Computed values

SnPb3S3Se (R3m) / GGA-PBEsol / calculated density 7.353 g/cm3 / mean NN distance 2.937 Å / lattice parameter along the a axis 4.181 Å / unit-cell parameter c 40.97 Å / Sn-site bond length averaged over the 6 nearest neighbours 2.892 Å
Ag1 B6 Nb2 (P6/mmm) / r2SCAN meta-GGA / calculated density 6.899 g/cm3 / mean NN distance 1.999 Å / lattice parameter along the a axis 5.359 Å / unit-cell parameter c 3.469 Å / Ag-site bond length averaged over the 12 nearest neighbours 2.502 Å
Au2 Hf1 Sc1 (Fm$\bar{3}$m) / r2SCAN meta-GGA / calculated density 13.23 g/cm3 / mean NN distance 2.931 Å / lattice parameter along the a axis 6.768 Å / Au-site bond length averaged over the 14 nearest neighbours 3.125 Å
Cu1 Ir3 (Cmmm) / r2SCAN meta-GGA / calculated density 19.34 g/cm3 / mean NN distance 2.668 Å / lattice parameter along the a axis 5.337 Å / lattice constant b 7.685 Å / unit-cell parameter c 2.681 Å / Cu-site bond length averaged over the 12 nearest neighbours 2.689 Å
Mo2 Si4 Ta1 Ti1 (Pmm2) / r2SCAN meta-GGA / calculated density 7.350 g/cm3 / mean NN distance 2.553 Å / lattice parameter along the a axis 3.016 Å / lattice constant b 7.666 Å / unit-cell parameter c 5.208 Å / Mo-site bond length averaged over the 6 nearest neighbours 2.530 Å
Br4 Cl2 In1 Li2 Rb1 (P$\bar{1}$) / r2SCAN meta-GGA / calculated density 3.223 g/cm3 / mean NN distance 2.656 Å / lattice parameter along the a axis 6.668 Å / lattice constant b 6.696 Å / unit-cell parameter c 8.628 Å / average distance from Cl to its 3 nearest neighbors 2.551 Å
As4 Ca3 Cu2 Mg2 (P$\bar{3}$m1) / HSE06 hybrid DFT / calculated density 4.182 g/cm3 / mean NN distance 2.681 Å / lattice parameter along the a axis 4.260 Å / unit-cell parameter c 15.05 Å / mean first-shell distance at the Ca site 3.126 Å
Al6 Cu1 Ru2 (P$\bar{3}$m1) / r2SCAN meta-GGA / calculated density 4.835 g/cm3 / mean NN distance 2.508 Å / lattice parameter along the a axis 4.097 Å / unit-cell parameter c 10.10 Å / Ru-site bond length averaged over the 8 nearest neighbours 2.513 Å
Mo1 Ru1 W2 (Fm$\bar{3}$m) / r2SCAN meta-GGA / calculated density 15.34 g/cm3 / mean NN distance 2.708 Å / lattice parameter along the a axis 6.254 Å / W-site bond length averaged over the 8 nearest neighbours 2.708 Å
Ca1 O3 Si1 (P2$_1$2$_1$2$_1$) / r2SCAN meta-GGA / calculated density 2.862 g/cm3 / mean NN distance 1.738 Å / lattice parameter along the a axis 4.307 Å / lattice constant b 5.354 Å / unit-cell parameter c 11.69 Å / Ca-site bond length averaged over the 7 nearest neighbours 2.542 Å [experimental value: Ca1 O3 Si1 (wollastonite (β), P-1): density = 2.9 g/cm³]
Cl5 Cs2 Mo1 (P4/mmm) / HSE06 hybrid DFT (remark: not the ground state) / calculated density 3.112 g/cm3 / mean NN distance 2.753 Å / lattice parameter along the a axis 7.611 Å / unit-cell parameter c 4.966 Å / mean first-shell distance at the Cl site 2.454 Å
LiZrPtIn (F-43m), +2% biaxial strain in the (001) plane / r2SCAN meta-GGA / calculated density 9.652 g/cm3 / mean NN distance 2.837 Å / minimum first-shell coordination distance d$_{min}$ of In 2.837 Å / longest In bond length in the first coordination shell 2.837 Å / out-of-plane strain normal to (001) -2.066 %
Mg1 Rh1 Sc1 Sn1 (F$\bar{4}$3m) / r2SCAN meta-GGA / calculated density 6.520 g/cm3 / mean NN distance 2.887 Å / lattice parameter along the a axis 6.667 Å / Rh-site bond length averaged over the 8 nearest neighbours 2.887 Å
Ag1 Ga1 P2 Se6 (C2) / r²SCAN+D3(BJ) / calculated density 5.008 g/cm3 / mean NN distance 2.304 Å / lattice parameter along the a axis 6.359 Å / lattice constant b 11.03 Å / unit-cell parameter c 7.046 Å / lattice angle β of the conventional cell 106.8 degrees [experimental value: Ag1 Ga1 P2 Se6 (β, trigonal): density = 5.05 g/cm³ (calculated from lattice parameters, X-ray density)]
Bi1 Cl1 Se1 (P2$_1$/m) / rVV10 / calculated density 5.902 g/cm3 / mean NN distance 2.906 Å / lattice parameter along the a axis 5.982 Å / lattice constant b 4.171 Å / unit-cell parameter c 7.292 Å / lattice angle β of the conventional cell 90.50 degrees
AlInSi2O7 (C2) / r2SCAN meta-GGA / calculated density 4.384 g/cm3 / mean NN distance 1.692 Å / lattice parameter along the a axis 6.403 Å / lattice constant b 8.175 Å / unit-cell parameter c 4.598 Å / lattice angle β of the conventional cell 102.7 degrees
ScPd4ZnGa2 (P4/mmm) / r2SCAN meta-GGA / calculated density 9.309 g/cm3 / mean NN distance 2.674 Å
N2 Sc2 Ti1 (R$\bar{3}$m) / GGA-PBEsol / calculated density 4.284 g/cm3 / mean NN distance 2.149 Å / lattice parameter along the a axis 3.109 Å / unit-cell parameter c 23.02 Å / Ti-site bond length averaged over the 6 nearest neighbours 2.157 Å
LaLuZrGa2 (F222) / GGA-PBEsol / calculated density 7.551 g/cm3 / mean NN distance 2.814 Å / average distance from Lu to its 8 nearest neighbors 2.993 Å / average distance from Zr to its 8 nearest neighbors 2.993 Å
Bi1 Pd3 (Pmmn) / r2SCAN meta-GGA / calculated density 12.69 g/cm3 / mean NN distance 2.856 Å / lattice parameter along the a axis 4.746 Å / lattice constant b 5.792 Å / unit-cell parameter c 5.028 Å / Bi-site bond length averaged over the 12 nearest neighbours 2.908 Å
Ga2 Gd1 Ir2 (I4/mmm) / GGA-PBEsol / calculated density 12.89 g/cm3 / mean NN distance 2.602 Å / lattice parameter along the a axis 4.196 Å / unit-cell parameter c 9.970 Å / Gd-site bond length averaged over the 16 nearest neighbours 3.235 Å
Hf2 N1 Zn1 (R$\bar{3}$m) / GGA-PBEsol / calculated density 11.98 g/cm3 / mean NN distance 2.381 Å / lattice parameter along the a axis 3.198 Å / unit-cell parameter c 20.50 Å / Hf-site bond length averaged over the 3 nearest neighbours 2.224 Å
Al3 Ga1 Sc4 (Cm) / r2SCAN meta-GGA / calculated density 3.432 g/cm3 / mean NN distance 2.770 Å / lattice parameter along the a axis 6.880 Å / lattice constant b 8.526 Å / unit-cell parameter c 5.706 Å / lattice angle β of the conventional cell 107.1 degrees
Ag1 Al1 Te2 (P$\bar{4}$m2) / r2SCAN meta-GGA / calculated density 5.280 g/cm3 / mean NN distance 2.685 Å / lattice parameter along the a axis 4.323 Å / unit-cell parameter c 6.564 Å / Te-site bond length averaged over the 4 nearest neighbours 2.715 Å
Mg4ZnS5 (R3m) / r2SCAN meta-GGA / calculated density 2.433 g/cm3 / mean NN distance 2.413 Å / lattice parameter along the a axis 3.962 Å / unit-cell parameter c 48.64 Å / S-site bond length averaged over the 4 nearest neighbours 2.428 Å
Au1 F4 Li1 (I4/mcm) / HSE06 hybrid DFT / calculated density 6.086 g/cm3 / mean NN distance 1.996 Å / lattice parameter along the a axis 5.476 Å / unit-cell parameter c 10.19 Å / Li-site bond length averaged over the 8 nearest neighbours 2.340 Å
Cl4 Fr5 H1 (I4/m) / r2SCAN meta-GGA / calculated density 4.747 g/cm3 / mean NN distance 3.438 Å / lattice parameter along the a axis 11.14 Å / unit-cell parameter c 7.091 Å / Cl-site bond length averaged over the 6 nearest neighbours 3.560 Å
Ir5 Ta1 (C2/m) / r2SCAN meta-GGA / calculated density 21.52 g/cm3 / mean NN distance 2.729 Å / lattice parameter along the a axis 8.715 Å / lattice constant b 3.887 Å / unit-cell parameter c 5.484 Å / lattice angle β of the conventional cell 108.4 degrees
Cu1 Mn2 Y1 (R3m) / GGA-PBEsol / calculated density 6.790 g/cm3 / mean NN distance 2.444 Å / unit-cell parameter c 15.10 Å / Cu-site bond length averaged over the 6 nearest neighbours 2.439 Å
Al (R-3m) / r2SCAN meta-GGA / calculated density 1.913 g/cm3 / unit-cell parameter c 19.31 Å / average distance from Al to its 6 nearest neighbors 2.683 Å [experimental value: Al (fcc, Fm-3m): density = 2.7 g/cm³]
Al1 B3 N4 (P$\bar{4}$3m), -1.5% axial strain in the [110] direction / r2SCAN meta-GGA / calculated density 3.464 g/cm3 / mean NN distance 1.626 Å / minimum first-shell coordination distance d$_{min}$ of Al 1.766 Å / longest Al bond length in the first coordination shell 1.772 Å / avg. transverse strain ε$_T$ 0.264 %
C1 La1 Mg1 Ti2 (P4/mmm) / r2SCAN meta-GGA / calculated density 4.569 g/cm3 / mean NN distance 2.444 Å / lattice parameter along the a axis 4.366 Å / unit-cell parameter c 5.167 Å / Mg-site bond length averaged over the 12 nearest neighbours 3.284 Å